1. Pb$_{4}$Cd$_{2}$Se$_{3}$S$_{3}$ (#47), (1,1) superlattice: PBEsol shear modulus (VRH average) 25.50 GPa, VRH Young's modulus 67.12 GPa, Poisson's ratio ν$_{H}$ in the Hill approximation 0.316, polycrystalline longitudinal sound velocity 3.521 km s⁻¹, aggregate shear-wave velocity V$_{S}$ 1.825 km s⁻¹, elastic-constant Debye temperature T$_{D}$ 207.8 K
2. c-titanium(IV) sulfide: BLYP theoretical bandgap 0.00 eV [expt.: TiS2 (C6, P-3m1): optical gap = 0.7 eV (298 K, Ti1+xS2, x near 0)]
3. M-fergusonite lutetium niobate: r2SCAN mean atomic volume 11.9 A^3/atom
4. Rh$_{3}$Ni (#221): MACE-MPA-0 (machine-learned potential) incompressibility 254 GPa
5. Sc$_{4}$SbAsS$_{2}$ (#166), (1,1) superlattice: r2SCAN ρ 4.530 g/cc, mean nearest-neighbour distance 2.691 angstrom, unit cell dimension a 3.835 angstrom, c 38.05 angstrom, mean interatomic distance between antimony and its 6 nearest neighbouring atoms 2.880 angstrom, mean interatomic distance between arsenic and its 6 nearest neighbouring atoms 2.691 angstrom
6. PtMn$_{2}$Ni$_{2}$ (#83), (1,1) superlattice: r2SCAN total magnetic moment per atom 1.85 Bohr magnetons per atom
7. gadolinium trihydride (#194): WC D(E) averaged from about 0.4 eV below to about 0.4 eV above E$_{F}$ 0.045 states/eV per atom, spin polarization ratio near the Fermi energy 16.00 %, largest atomic spin magnetic moment 6.956 μ_B
8. AgAlGaS$_{3}$Br (#8), (1,1) superlattice: HSE06 (remark: doubtful) hole effective mass (harmonic mean over directions) 1.149 m_0
9. LaDyCo$_{4}$B$_{2}$C$_{2}$ (#38), (1,1) superlattice: r2SCAN+SOC (remark: not the ground state) D(E) averaged from about 0.4 eV below to about 0.4 eV above E$_{F}$ 0.502 states/eV per atom, largest atomic spin magnetic moment 4.590 μ_B, largest absolute orbital contribution to an atom's magnetic moment 0.835 μ_B
10. AgAuGa$_{2}$S$_{4}$ (#17), (2,2) superlattice: r2SCAN enthalpy of formation -0.55 eV atom⁻¹
11. NiAs-type SnCu: HSE06 theoretical bandgap 0.00 eV
12. Nb$_{2}$Ir$_{2}$SiGe (#187): PBEsol elastic-constant Debye temperature T$_{D}$ 398.5 K
13. FePt$_{4}$Pd$_{3}$ (#139): LDA D(E) averaged from about 0.4 eV below to about 0.4 eV above E$_{F}$ 1.798 states/eV per atom, largest atomic spin magnetic moment 0.000 μ_B, spin polarization ratio near the Fermi energy -11.39 %
14. ScNbN$_{2}$ (#160): vdW-DF3-opt1 (remark: doubtful: it includes the strain energy of another functional's geometry) enthalpy of formation -1.86 eV atom⁻¹
15. TiCo$_{2}$P$_{2}$ (#164): SevenNet-l3i5 (machine-learned potential) enthalpy of formation -0.89 eV atom⁻¹
16. BaMg$_{2}$AuCd (#107): LDA D(E) averaged from about 0.4 eV below to about 0.4 eV above E$_{F}$ 0.647 states/eV per atom